Simulation summary

Experimentally, Ba5Ta4O15 (P-3m1) has a band gap of 4.06 eV (undoped). At the HSE06 level, a ruthenium-on-tantalum substitution (Ru_Ta) (3-fold site) in hexagonal perovskite Ba5Ta4O15 (1 in 4) shows a theoretical largest E_g near the Fermi energy of 2.769 eV, a theoretical occupied-unoccupied gap of 2.769 eV, a total magnetic moment per cell of 3 Bohr magnetons and a maximum local spin moment of 1.577 Bohr magnetons.
In experiments on HfS2 (P-3m1), the band gap is 1.96 eV (n-type). At the HSE12s level, HfS2 (Fd-3m, #227) shows a theoretical largest E_g near the Fermi energy of 1.447 eV and a theoretical occupied-unoccupied gap of 1.447 eV.
At the SevenNet-l3i5 (machine-learned potential) level, a gallium-on-cadmium substitution (Ga_Cd) (next to 4 S) in CdZn3S3Se (P3m1, #156) (1 in 8) shows a substitution energy of -0.15 eV.
At the r2SCAN level, a neutral Fe-on-Mg antisite in MgTi2FeIr2Ga2 (P-4m2) (32-atom cell) shows a DOS within ~0.4 eV of E_F of 0.556 states/eV per atom, a near-E_F spin polarization of -4.36 %, a total magnetic moment per cell of 5.975 Bohr magnetons and a maximum local spin moment of 2.039 Bohr magnetons.
At the OFR2 level, pyrochlore Lu2Zr2O7 (Fd-3m, #227) (remark: doubtful: it includes the strain energy of another functional's geometry) shows a ΔE_f of -3.52 eV atom⁻¹.
According to evGW0@r²SCAN, a neutral Ga-on-Y antisite (site 1 of 2) in YGaO3 (C2/c) (40-atom cell) has a theoretical largest E_g near the Fermi energy of 5.111 eV and a theoretical occupied-unoccupied gap of 5.111 eV.
At the r²SCAN+D3(BJ)-ATM level, a platinum-on-tantalum substitution (Pt_Ta) in Ba2LaTaO6 (R-3, #148) (1 in 4) shows a theoretical largest E_g near the Fermi energy of 3.026 eV and a theoretical occupied-unoccupied gap of 0.000 eV.
According to r2SCAN, a neutral Cd-on-Mg antisite in MgCdZn2O4 (P2/m) (32-atom cell) has an average displacement of first-nearest-neighbor atoms away from the defect site of 0.134 Å and a maximum atomic displacement in the host lattice of 0.151 Å.
At the vdW-DF2 level, the (010) surface of Sc3TaNb2C6 (C2/m) (4.8 Å film) (remark: doubtful: it includes the strain energy of another functional's geometry) shows a surface energy of 2.85 J m⁻².
According to PET-MAD-S 1.6 (machine-learned potential), the (100) surface of HfWS4 (P21) (16.9 Å film) has a surface energy of 0.72 J m⁻².
According to r2SCAN, the (100) facet of Hf2N2Se (Immm, #71) (12.4 Å film) has a surface energy of 1.78 J m⁻².
At the HSE06 level, the (010) facet of SnGe3Se3Te (Cm, #8) (6.1 Å film) shows an ionization energy of 5.35 eV.
At the r2SCAN level, Mg substituting for Zn (9-fold site) in Y3Zn4Al7 (C2/m) (1 in 12) shows a length of lattice vector a of 15.88 Å, a cell length b of 4.207 Å, a unit-cell parameter c of 9.872 Å, a mean dopant–neighbour distance over the 9 closest atoms of 2.892 Å and a relative variation of the volume per atom of 1.288 %.
According to MS-B86bl, the (100) facet of YPt3As (I4mm, #107) (10.0 Å film) (remark: doubtful: it includes the strain energy of another functional's geometry) has a surface energy of 1.48 J m⁻².
According to HSE06, a bismuth-on-germanium substitution (Bi_Ge) (site 2 of 2) in MgSnGe2O6 (R3, #146) (1 in 8) (remark: doubtful) has a total magnetic moment per cell of 1 Bohr magnetons.
At the N12 level, the neutral gold self-interstitial (Au_i) in LaAu4Ga3 (P4/mmm, #123) (32-atom cell) shows a DOS within ~0.4 eV of E_F of 0.438 states/eV per atom.
At the MS1 level, a nitrogen-on-oxygen substitution (N_O) (site 8 of 8) in Al2TaNbO8 (Cm, #8) (12.5% N) shows a total magnetic moment per cell of 1 Bohr magnetons and a maximum local spin moment of 0.525 Bohr magnetons.
At the r2SCAN level, BaTaO3 (Pm-3m, #221) shows a DOS within ~0.4 eV of E_F of 0.234 states/eV per atom.
At the r²SCAN+SOC level, La3Cu2Zn7 (C2/m, #12) shows a theoretical electronic band gap of 0.00 eV.
According to PBEsol, a potassium dopant on a rubidium site in perovskite RbUO3 (1/8 substitution) has a length of lattice vector a of 4.307 Å, a mean dopant–neighbour distance over the 12 closest atoms of 3.029 Å and a relative variation of the volume per atom of -0.217 %.
At the PBEsol level, SrMgZnF6 (P312, #149) shows a G_Hill of 29.04 GPa, a Young's modulus E in the Hill approximation of 76.94 GPa, a max. Γ phonon freq. (computed cell) of 444.7 1/cm, an energy of mixing ΔE_mix (reference states: SrZn2F6 and SrMg2F6, both in space group P-31m) of 0.234 meV per atom, a Poisson's ratio (Hill) of 0.325 and an isotropic aggregate V_P of 5.377 km s⁻¹.
At the BEEF-vdW level, the (10-10) facet of ScIrSn (P-62m, #189) (19.5 Å film) (remark: doubtful: it includes the strain energy of another functional's geometry) shows a surface energy of 1.41 J m⁻².
At the HSE06+D3(BJ) level, a sheet of Hf3SnS8 (P2/m) (1 layer) shows an electron band mass of 0.33 m_e.
At the mTASK level, the (010) facet of RbBr2Cl (Cm, #8) (5.1 Å film) shows an electron affinity of 3.61 eV.